First-principles data

Compound & Symmetry & System & Theory & Remark & Result \\
\hline
monoclinic Hf$_{2}$P$_{4}$ScY & P2/m, No. 10 & substitutional Sb on the P site (next to 3 Hf, 1 Sc and 2 Y), 1 in 16 & HSE06 & - & substitution energy 2.10 eV \\
tetragonal O$_{4}$VYb(100) surface & I4$_{1}$/amd, No. 141 & 10.5 Å film & PET-OMat-S (machine-learned potential) & - & specific surface energy 0.53 J m⁻² \\
orthorhombic Al$_{2}$GaLaPd(010) surface & Imm2, No. 44 & 8.7 Å film & HSE06 & doubtful: it includes the strain energy of another functional's geometry & specific surface energy 1.27 J m⁻² \\
orthorhombic BaCuGa$_{2}$Pd & Cmme, No. 67 & substitutional Ni on the Pd site, 1 in 6 & r2SCAN & - & lattice constant a 6.171 Å; lattice constant b 6.200 Å; lattice constant c 11.03 Å; mean dopant-site bond length (CN = 4) 2.396 Å; ΔV/V (per-atom volumes) -0.218 % \\
tetragonal As$_{2}$PdZr(101) surface & P4/nmm, No. 129 & 14.2 Å film & MS-PBEl & - & workfunction 4.67 eV \\
orthorhombic AlCo$_{3}$Ga$_{3}$Ir & Pmmm, No. 47 & - & r2SCAN & - & isotropic Poisson ratio (VRH) 0.306; polycrystalline longitudinal sound velocity 5.722 km/s; polycrystalline transverse sound velocity 3.027 km/s; Debye temperature from elastic constants 438.4 K \\
monoclinic BaN$_{4}$WZr & P2$_{1}$/m, No. 11 & - & PBEsol & - & electron effective mass 0.89 m0 \\
hexagonal Al$_{6}$CaPd$_{4}$ & P$\bar{6}$m2, No. 187 & substitutional Pt on the Pd site (9-fold site), 1 in 12 & mBEEF & doubtful: it includes the strain energy of another functional's geometry & substitution energy -0.81 eV \\
monoclinic C$_{5}$Ta$_{2}$WZr$_{2}$ & C2/m, No. 12 & substitutional B on the C site (next to 3 Ta and 3 Zr), 1 in 15 & r2SCAN & - & lattice constant a 5.557 Å; lattice constant b 3.209 Å; lattice constant c 13.23 Å; mean dopant-site bond length (CN = 6) 2.309 Å; ΔV/V (per-atom volumes) 0.620 % \\
LiZnPO4 & I-4 & (100) surface, 11.8 Å film & HSE06 & - & electron affinity 3.18 eV \\
cubic CdF$_{6}$NiRb$_{2}$ & Fm$\bar{3}$m, No. 225 & - & LDA+U & not the ground state & calculated electronic band gap 3.54 eV \\
Hf2RhAu3 & P4mm & neutral Rh vacancy, 24-atom cell & v2-sregTM & - & mean density of states in a window of roughly ±0.4 eV centred on E$_{F}$ 0.429 states/eV per atom \\
tetragonal H$_{4}$Na$_{2}$Pd & I4/mmm, No. 139 & substitutional Fe on the Pd site, 1 in 4 & r2SCAN & doubtful & largest on-site spin moment 1.741 μB \\
Hf4InGaN2 & P-6m2 & (11-20) surface, 8.0 Å film & HISS & doubtful & mean density of states in a window of roughly ±0.2 eV centred on E$_{F}$ 0.345 states/eV per atom \\
delafossite CoO$_{2}$Pd & R$\bar{3}$m, No. 166 & substitutional Be on the Co site, 1 in 7 & PBEsol+DMFT & - & highest long-lived on-site d-electron moment in the paramagnetic (PM) phase 0.166 μB; largest instantaneous d-shell magnetic moment 1.106 μB \\
orthorhombic MoN$_{3}$Ta$_{2}$ & Pmc2$_{1}$, No. 26 & neutral N vacancy (next to 2 Mo and 3 Ta), 24-atom cell, from the pure elements & r2SCAN & - & formation enthalpy 2.06 eV \\
tetragonal AuBa$_{2}$ & I4/mmm, No. 139 & - & r2SCAN & - & mean density of states in a window of roughly ±0.4 eV centred on E$_{F}$ 0.885 states/eV per atom \\
rhombohedral Co$_{2}$Se$_{3}$(0001) surface & R$\bar{3}$c, No. 167 & 5.2 Å film & SevenNet-0 (machine-learned potential) & - & specific surface energy 0.46 J m⁻² \\
monoclinic S$_{2}$Te & C2, No. 5 & substitutional Bi on the S site, 1 in 16 & TASK & - & calculated max. energy gap near E$_{F}$ 1.149 eV; calculated E$_{gap}$ (HOMO-LUMO) 0.000 eV \\
monoclinic As$_{3}$Ga$_{3}$InSb & Cm, No. 8 & - & PET-MAD-S 1.6 (machine-learned potential) & - & average volume per atom 25.7 Å³ per atom \\
hexagonal GeLaNi & P6$_{3}$/mmc, No. 194 & - & r2SCAN & - & lattice constant a 4.133 Å; lattice constant c 8.620 Å; mass per unit volume 7.038 g cm⁻³; mean nearest-neighbour (NN) spacing 2.662 Å; smallest interatomic separation 2.386 Å \\
HfZrIr2W2 & Imm2 & - & r²SCAN+D3(BJ) & - & ΔH$_{f}$ -0.50 eV atom⁻¹ \\
tetragonal As$_{2}$CoRhSr(100) surface & I$\bar{4}$m2, No. 119 & 3.9 Å film & TM & doubtful: it includes the strain energy of another functional's geometry & specific surface energy 1.22 J m⁻² \\
monoclinic Ni$_{7}$Zn$_{3}$(010) surface & C2/m, No. 12 & 7.2 Å film & HISS & doubtful & workfunction 4.09 eV \\